First-principles data

## BeCoTa₄ (312) surface (#97), non-spin-polarized
DFT (r2SCAN) results
surface formation energy: 2.90 J/m²

## LiB₆ (100) surface (#221)
DFT (r2SCAN) results
surface formation energy: 1.20 J/m²

## BaCu4P2 (R-3m), (11-20) surface
DFT (r2SCAN) results
surface formation energy: 0.78 J/m²

## GaCsP (011) surface (#71)
r²SCAN+rVV10 results
surface formation energy: 0.35 J/m²